Q: What does ωB97M-V//ωB97X-D3(BJ) give for gaseous CrO2H(NMe2) (name: (dimethylamido)hydridodioxochromium) (remark: not checked against measurements; the double hybrid and the other functionals disagree; spin-contaminated)?
A: The anion vertical detachment energy is 3.09 eV.

Task: estimate the r2SCAN result for Se-doped GaP (F-43m, 3.9×10²⁰ cm⁻³, 1.56% of P sites substituted) (periodically doped with neutral impurities, r2SCAN cell parameters from before doping, excluding SOC) (remark: not checked against measurements).
Answer: doping-induced valence band edge shift (aligned at the host cores) -0.027 eV, VBM spectral weight 99 %, atom-projected weight of Se at the valence band edge E<sub>V</sub> 0.7 %, CBM energy of the doped crystal relative to the pristine CBM, after alignment at the host cores -0.038 eV, band-unfolding weight of the CBM state 93 % and Se character of the CBM 2.1 %

Q: What does PBEsol give for the band of the O-H stretch of weakly hydrogen-bonded OH bonded to Hf and Si (one mode per cell) at the reacting site after the step O-H* + HfCl4 → O-HfCl3* + HCl on 4H-SiC(0001), with one OH on each top Si atom (1.0 nm² cell) (remark: an idealized termination; the product may have lower forms)?
A: The mean length of the bonds involved in the stretch is 0.990 angstrom.

Task: estimate the TASK on r²SCAN geometries result for Si-doped InSb (F-43m, 9.0×10²⁰ cm⁻³, 6.25% of Sb sites substituted) (non-SOC calculation, ordered array of charge-neutral dopants, undoped r2SCAN+rVV10 cell parameters) (remark: not checked against measurements).
Answer: p/N<sub>A</sub> 1

Q: What does r²SCAN+rVV10 with HSE06 band edges give for vanadium substituting for Al in Al<sub>4</sub>Sb<sub>3</sub>As (space group P-43m) (ordered alloy) (remark: this method missed its lab check)?
A: The maximum stable charge state is 0.00 e and the lower limit of the stable charge states is -1 e.

Task: estimate the HSE06 ΔSCF on r²SCAN+rVV10 geometries result for a C atom (in C5HF6O2; bonded to 3 F and C; one of 2 alike) of reacted hexafluoroacetylacetone (enol) (split into C5HF6O2 (on Zn) and H (on O)) on clean (10-10) surface of wurtzite ZnO (0.75 nm⁻² coverage) (remark: its lab check passed, but had no case like this; other products may be lower).
Answer: binding energy E<sub>b</sub> of the carbon 1s level with respect to the vacuum level of the surface without adsorbates (calibrated to one measured line) 297.76 eV

Q: What does r²SCAN+rVV10 give for the reaction Ga* + 3 F* + 2 Si(CH3)3(OCH3)(g) → GaF(OCH3)2(g) + 2 SiF(CH3)3(g) at the added Ga atom (originally bonded to 6 F) on GaF3(01-12) with one added GaF3 unit (2.01 nm² cell) (remark: this method missed its lab check on which materials etch)?
A: The overall reaction energy per atom removed is 2.38 eV.

Task: estimate the HSE06 (partly with r²SCAN force constants) + T-matrix and Boltzmann transport result for Co substituting for Zn in ZnInGaO<sub>4</sub> (zinc indium gallium oxide) (space group R3m) (direction-averaged, ordered cell, neutral charge state with 3 unpaired electrons, n<sub>def</sub> = 1×10^20 cm^-3) (remark: the same calculation in r2SCAN missed its lab check; leaves out scattering by the defect's spin or reorientation; the real, disordered material conducts heat much less well).
Answer: lattice thermal conductivity at 300 K with defect scattering from the mass difference only 24.6 W m⁻¹ K⁻¹ and lattice thermal conductivity at 300 K with defect scattering from force-constant changes only 24.5 W m⁻¹ K⁻¹